Computed values

Calculations on dissociative electron attachment to gas-phase Zr(SiH3)4 producing Zr(SiH3)3⁻ and SiH3 with CCSD(T)//ωB97X-D3(BJ) (remark: not checked against measurements) yield a thermochemical threshold energy at 0 K of 0.35 eV.
Calculations on the SeH⁺ + Cl + 2e⁻ channel in electron ionization of gaseous SeHCl with PBE0-D3(BJ)//ωB97X-D3(BJ) (remark: not checked against measurements) yield a thermochemical threshold energy at 0 K of 12.33 eV.
Calculations on the gas-phase electron-impact dissociative ionization Y(NH2)3 + e⁻ → NH2⁺ + Y(NH2)2 + 2e⁻ with ωB97M-V//ωB97X-D3(BJ) (remark: not checked against measurements) yield a thermochemical threshold energy at 0 K of 15.35 eV.
Calculations on the dissociative (e,2e) reaction of gas-phase CHF2Cl leading to neutral CHF2 and the Cl⁺ ion with PBE0-D3(BJ)//ωB97X-D3(BJ) yield a thermochemical threshold energy at 0 K of 16.58 eV.
Calculations on the gas-phase dissociative ionization e⁻ + GaH2(OMe) → GaH(OMe)⁺ + H + 2 e⁻ with B2GP-PLYP-D3(BJ)//ωB97X-D3(BJ) (remark: not checked against measurements) yield a thermochemical threshold energy at 0 K of 10.31 eV.
Calculations on the gas-phase DEA reaction FeI(CO)3 + e⁻ → Fe(CO)3 + I⁻ with B2GP-PLYP-D3(BJ)//ωB97X-D3(BJ) (remark: not checked against measurements; a ground state's spin is unsure; spin-contaminated) yield a thermochemical threshold energy at 0 K of -0.30 eV.
Calculations on the I⁻ + Lu channel in DEA to gaseous LuI with r2SCAN-D4//ωB97X-D3(BJ) (remark: not checked against measurements; an atom's spin-orbit lowering may be too small) yield a thermochemical threshold energy at 0 K of 0.84 eV.
Calculations on the ionizing electron–CF3OO collision in the gas phase that yields the CF3 cation, a neutral O2 fragment and 2 free electrons (parent molecule: trifluoromethylperoxyl radical) with B2GP-PLYP-D3(BJ)//ωB97X-D3(BJ) (remark: not checked against measurements) yield a thermochemical threshold energy at 0 K of 10.51 eV.
Calculations on ion-pair production in the gas phase (e + SiH2(AsH3) → SiH(AsH3)⁺ + H⁻ + e) with PBE0-D3(BJ)//ωB97X-D3(BJ) (remark: not checked against measurements) yield a thermochemical threshold energy at 0 K of 9.48 eV.
Calculations on the dissociative (e,2e) reaction of gas-phase GeHF leading to neutral GeH and the F⁺ ion with r2SCAN-D4//ωB97X-D3(BJ) (remark: not checked against measurements) yield a thermochemical threshold energy at 0 K of 22.80 eV.
Calculations on ion-pair production in the gas phase (e + MoCl2Br2 → MoClBr2⁺ + Cl⁻ + e) with B2GP-PLYP-D3(BJ)//ωB97X-D3(BJ) (remark: not checked against measurements) yield a thermochemical threshold energy at 0 K of 8.63 eV.
With CCSD(T)//ωB97X-D3(BJ), we obtain for the gas-phase dissociative electron attachment e⁻ + SiCl2(SMe) → SiCl2⁻ + SMe (remark: not checked against measurements) a thermochemical threshold energy at 0 K of 0.72 eV.